{"formula": "HfRuIr2", "sg": "P4/mmm", "xc": "DFT (r2SCAN)", "plasma frequency [eV]": 6.72, "rms Fermi velocity [×10⁵ m/s]": 5.13, "resistivity times mean free path [×10⁻¹⁶ Ω m²]": 6.19, "lowest plasma frequency [eV]": 6.66, "highest plasma frequency [eV]": 6.75, "resistivity times mean free path along best axis [×10⁻¹⁶ Ω m²]": 6.08}
{"formula": "Sc2ZrSb3", "sg": "I4/mmm", "xc": "r2SCAN+rVV10", "nearest neighbours (Sc–Sb) [Å]": 2.92, "nearest neighbours (Zr–Sb) [Å]": 2.92}
{"formula": "MgZrIrAl", "sg": "F-43m", "xc": "r2SCAN shifted to the HSE06 gap", "direct absorption at 589 nm [per μm]": 1.2, "efficiency of an ideal solar cell 0.5 μm thick by direct absorption [%]": 13.8}
{"formula": "CsCaErCl6", "sg": "P312", "xc": "r2SCAN+rVV10", "electron effective mass [electron masses]": 4.10}
{"formula": "Fe4RhPd", "sg": "F-43m", "xc": "DFT (r2SCAN)", "mean Bader basin volume (Fe) [Å³]": 10.9, "mean Bader basin volume (Rh) [Å³]": 17.0, "mean Bader basin volume (Pd) [Å³]": 16.6}
{"formula": "FeNi4Rh4", "sg": "I4/mmm", "xc": "DFT (r2SCAN)", "absorption of a small sphere in water (400 to 700 nm) [μm²/μm³]": 10, "absorption of a small sphere in water (700 to 1350 nm) [μm²/μm³]": 2.8}
{"formula": "BiCrO3", "sg": "P21/c", "xc": "r2SCAN+U", "hole mass (at 8° from the normal to the ab plane) [m_e]": 1.6, "hole mass (at 8° from a) [m_e]": 2.2, "hole mass (along b) [m_e]": 6.3}
{"formula": "Ca2MoN3", "sg": "P-1", "xc": "DFT (r2SCAN)", "electrons per atom (filled shells, Mo 4d)": 4.2, "band centre from the valence band top (filled shells, Mo 4d) [eV]": -4.14, "electrons per atom (filled shells, N 2p)": 4.3, "band centre from the valence band top (filled shells, N 2p) [eV]": -3.32}
{"formula": "K3NbF8", "sg": "P6_3mc", "xc": "DFT (r2SCAN)", "field gradient Vzz (K) [×10²¹ V/m²]": -1.52, "field gradient's asymmetry (K)": 0.07, "quadrupole coupling size (K) [MHz]": 2.22, "highest NQR line (K) [MHz]": 1.11, "field gradient Vzz (Nb) [×10²¹ V/m²]": -5.12, "field gradient's asymmetry (Nb)": 0.00}
{"formula": "BaW2TeO9", "sg": "P2_1", "xc": "r2SCAN+SOC", "valence spin splitting [meV]": 7, "conduction spin splitting [meV]": 36, "conduction spin splitting coefficient α [eV Å]": 0.27}
{"formula": "Sr2GaSbS5", "sg": "Cmc2_1", "xc": "DFT (r2SCAN)", "nearest neighbours (Ga–S) [Å]": 2.24, "nearest neighbours (Sb–S) [Å]": 2.46, "nearest neighbours (Sr–S) [Å]": 3.01}
{"formula": "Cs3BaCa2Cl9", "sg": "P-3m1", "xc": "r2SCAN+rVV10", "distance to the next valence band [eV]": 0.00}
{"formula": "CrZn3", "sg": "I4/mmm", "xc": "DFT (r2SCAN)", "field gradient Vzz (Cr) [×10²¹ V/m²]": 0.38, "field gradient's asymmetry (Cr)": 0.00, "quadrupole coupling size (Cr) [MHz]": 1.38, "highest NQR line (Cr) [MHz]": 0.690}
{"formula": "CsRb2K2P4", "sg": "C2/m", "xc": "r2SCAN+rVV10", "electron density of states mass [m_e]": 1.5, "effective density of conduction states at 300 K [per cm³]": 4.6e+19, "distance to the next conduction band of its spin [eV]": 0.94, "hole mass [m_e]": 1.9, "hole density of states mass [m_e]": 3.6, "effective density of valence states at 300 K [per cm³]": 1.7e+20}
{"formula": "Sc2CuN", "sg": "Cmcm", "xc": "DFT (r2SCAN)", "colour CIELAB (L*)": 70, "colour CIELAB (a*)": 0.00, "colour CIELAB (b*)": 3, "colour CIELAB (C*)": 3}
{"formula": "KCu2MnCl6", "sg": "C2/c", "xc": "r2SCAN+U+rVV10", "volume [Å³ per atom]": 24.9}
{"formula": "Li6Zn3(BO3)4", "sg": "P-1", "xc": "DFT (r2SCAN)", "nearest neighbours (B–O) [Å]": 1.37, "nearest neighbours (Li–O) [Å]": 1.88, "nearest neighbours (Zn–O) [Å]": 1.92}
{"formula": "HfTi2Rh3", "sg": "P4/mmm", "xc": "DFT (r2SCAN)", "remark": "metallic, and in good metals electrons carry most of the heat", "electronic thermal conductivity by Wiedemann Franz at 300 K (PBEsol) [W/(m K)]": 15, "bulk over shear modulus": 3.75, "longitudinal sound speed [km/s]": 5.09, "transverse sound speed [km/s]": 2.26, "mean sound speed [km/s]": 2.55, "Debye temperature [K]": 304, "minimum lattice thermal conductivity [W/(m K)]": 0.86}
{"formula": "YCuSi", "sg": "P-6m2", "xc": "DFT (r2SCAN)", "field gradient Vzz (Y) [×10²¹ V/m²]": -1.17, "field gradient's asymmetry (Y)": 0.00, "field gradient Vzz (Cu) [×10²¹ V/m²]": 3.71, "field gradient's asymmetry (Cu)": 0.00, "quadrupole coupling size (Cu) [MHz]": 19.7, "highest NQR line (Cu) [MHz]": 9.86}
{"formula": "CsMgScBr6", "sg": "P312", "xc": "r2SCAN+rVV10", "distance to the next valence band [eV]": 0.00}
{"formula": "ordered Zr0.5Ti0.5Co", "sg": "P4/mmm", "xc": "DFT (r2SCAN)", "states at the Fermi level [per eV per atom]": 0.57}
{"formula": "La2PdPt4Ge3", "sg": "P-4m2", "xc": "DFT (r2SCAN)", "electrons per atom (filled shells, Pt 5d)": 9.0, "band centre from the Fermi level (filled shells, Pt 5d) [eV]": -3.69, "electrons per atom (filled shells, Ge 4s)": 1.4, "band centre from the Fermi level (filled shells, Ge 4s) [eV]": -9.19, "electrons per atom (filled shells, Ge 4p)": 2.8, "band centre from the Fermi level (filled shells, Ge 4p) [eV]": -3.80}
{"formula": "K5H3S5O14", "sg": "C2/m", "xc": "DFT (r2SCAN)", "energy above hull [meV/atom]": 105, "cohesive energy [eV/atom]": 4.01, "density [g/cm³]": 2.26}
{"formula": "Ag3Mn(IO3)6", "sg": "P-1", "xc": "DFT (r2SCAN)", "other spins edge below the valence band top [eV]": 0.12, "other spins edge above the conduction band bottom [eV]": 1.20}